First-principles data

(2×2)-O/Ru(0001) (0.25 ML, hcp hollow), C atom (bonded to 3 C) of intact adsorbed Pt(MeCp)Me3, adsorption density 0.99 nm⁻² by RPBE ΔSCF on r2SCAN+rVV10 geometries (remark: not checked against measurements; partly dissociated, with a bond stretched by over 18%) → core-level C 1s binding-energy shift (relative to C bonded to 3 C and Pt in gaseous Pt(MeCp)Me3, after adding the adsorbate-free surface's work function) -1.74 eV
non-crystalline SiO2 carrying 4.1 OH per nm² of surface, C atom (in C2H7NSi; bonded to 3 H and N; one of 2 alike) of the adsorbed product of the step O-H* + O-SiH(NMe2)2* → (O)2SiH(NMe2)* + HNMe2 (earlier: SiH(NMe2)3 binds at O-H and loses NMe2 as HNMe2), adsorption density 0.69 nm⁻² by PBEsol ΔSCF on r2SCAN+rVV10 geometries (remark: not checked against measurements; one small patch, and a learned potential made the glass; the surface is metastable, as it has a lower form; the product may have lower forms) → core-level C 1s binding-energy shift (relative to C bonded to 3 H and N in gaseous SiH(NMe2)3) 0.29 eV
amorphous HfO2 with 6.7 OH per nm², C atom (bonded to 3 H and N; one of 2 alike) of intact adsorbed 1,3-dimethylimidazol-2-ylidene, coverage 0.84 per nm² by r2SCAN ΔSCF on r2SCAN+rVV10 geometries (remark: not checked against measurements; one small patch, and a learned potential made the glass) → core-level C 1s binding-energy shift (relative to C bonded to 3 H and N in gaseous IMe) -0.78 eV, initial-state part of the C 1s shift (relative to C bonded to 3 H and N in gaseous IMe) 0.44 eV, final-state (screening) part of the C 1s shift (relative to C bonded to 3 H and N in gaseous IMe) -1.22 eV
bare Ir(111), C atom (bonded to 3 H and C; C-C 1.52 Å; 2.9 Å above the adsorbate-free surface's top heavy atom) of intact adsorbed AlEt3, coverage 0.98 per nm² by r2SCAN ΔSCF on r2SCAN+rVV10 geometries (remark: not checked against measurements; partly dissociated, with a bond stretched by over 18%) → core-level C 1s binding-energy shift (relative to C bonded to 3 H and C in gaseous AlEt3, after adding the adsorbate-free surface's work function) -0.76 eV, initial-state part of the C 1s shift (relative to C bonded to 3 H and C in gaseous AlEt3, after adding the adsorbate-free surface's work function) 1.63 eV, final-state (screening) part of the C 1s shift (relative to C bonded to 3 H and C in gaseous AlEt3, after adding the adsorbate-free surface's work function) -2.39 eV
pristine α-Al2O3(0001), C atom (in C3H5O2; bonded to 3 H and C) of reacted EtCOOH (split into C3H5O2 (on Al) and H (on O)), adsorption density 0.73 nm⁻² by HSE06 ΔSCF on r2SCAN+rVV10 geometries (remark: not checked against measurements; other products may be lower) → core-level C 1s binding-energy shift (relative to C bonded to 3 H and C in gaseous EtCOOH) -0.60 eV
clean Mo(110), C atom (in CH3OS; bonded to 3 H and S) of reacted MeSO3H (split into CH3OS (on Mo), O (on Mo) and OH (on Mo)), adsorption density 0.89 nm⁻² by r2SCAN ΔSCF on r2SCAN+rVV10 geometries (remark: not checked against measurements; other products may be lower) → core-level C 1s binding-energy shift (relative to C bonded to 3 H and S in gaseous MeSO3H, after adding the adsorbate-free surface's work function) -2.50 eV, initial-state part of the C 1s shift (relative to C bonded to 3 H and S in gaseous MeSO3H, after adding the adsorbate-free surface's work function) 0.33 eV, final-state (screening) part of the C 1s shift (relative to C bonded to 3 H and S in gaseous MeSO3H, after adding the adsorbate-free surface's work function) -2.83 eV